CdSn2S3 (Cmmm) was studied in LDA, where its N(E) within ~0.4 eV of EF equals 0.144 states/eV per atom.